DFT results

a Ga dangling bond (backed by two As and one O) near the interface of Al2O3 on Ga-terminated GaAs(001), 0.8 Å into the GaAs from interface 1, the upper cation-terminated (001) face of GaAs against Al2O3, total charge 0, reaction: among the atoms of Ga• + HF, a step that breaks As-Ga, Al-O and F-H and forms Al-F by HSE06 (remark: one path at one site in one model; an end point may not be fully relaxed; not checked against measurements) → reaction energy (final less initial state) -0.95 eV